{"formula": "tetragonal AlGe2TaO8", "sg": "I-4m2, tetragonal", "xc": "LDA", "remark": "doubtful", "electron effective mass [m_e]": 0.41}
{"formula": "InS", "sg": "P63/mmc", "xc": "r²SCAN+D3(BJ)", "electron effective mass [m_e]": 0.18, "observed": "InS (orthorhombic, Pnnm): electron mass 0.4 m_e"}
{"formula": "tetragonal ZnPbO2", "sg": "P4mm, tetragonal", "case": "2D sheet, 3 layers thick", "xc": "r²SCAN+rVV10", "electron effective mass [m_e]": 0.37}
{"formula": "trigonal PtS2", "sg": "P-3m1, trigonal", "case": "2D sheet, 4 layers thick", "xc": "LDA", "electron effective mass [m_e]": 0.35}
{"formula": "monoclinic Zn3Mg5S6SeTe", "sg": "Cm, monoclinic", "xc": "GGA-PBEsol", "electron effective mass [m_e]": 0.20}
{"formula": "trigonal Sn2TiSiO8", "sg": "P3m1, trigonal", "xc": "r²SCAN", "electron effective mass [m_e]": 0.77}
{"formula": "CdHgBeZnS4", "sg": "Cm", "xc": "LDA", "electron effective mass [m_e]": 0.12}
{"formula": "γ-TaNO", "xc": "vdW-DF-cx", "remark": "doubtful", "electron effective mass [m_e]": 1.16}
{"formula": "rhombohedral ScSbSe2Te", "sg": "R3m, rhombohedral", "xc": "PBE+D3(BJ)", "electron effective mass [m_e]": 0.54}
{"formula": "SnZnSe2", "sg": "R3m", "case": "sheet, 2 layers", "xc": "r²SCAN+D3(BJ)", "electron effective mass [m_e]": 0.44}
{"formula": "monoclinic TiHfS4", "sg": "P2/m, monoclinic", "case": "2D sheet, 1 layer thick", "xc": "LDA", "remark": "doubtful", "electron effective mass [m_e]": 0.35}
{"formula": "rhombohedral GeSb2Se2Te2", "sg": "R3m, rhombohedral", "xc": "rSCAN", "remark": "doubtful", "electron effective mass [m_e]": 0.18}